Simulation summary

an O vacancy with added N near the interface of amorphous SiO2 on amorphous InGaZnO4, 1.3 Å into the amorphous InGaZnO4 from interface 1 | r2SCAN meta-GGA (remark: one site in one model; the glass itself may hold the carrier; the passivant doesn't stay bonded at the defect; includes a wider rearrangement of the stack; an unsure charge correction; the same calculation in HSE06 missed its lab check) | thermodynamic transition level ε(+5/0) relative to the valence band maximum of amorphous InGaZnO$_{4}$ 0.94 eV | thermodynamic transition level ε(+4/0) relative to the valence band maximum of amorphous InGaZnO$_{4}$ 0.95 eV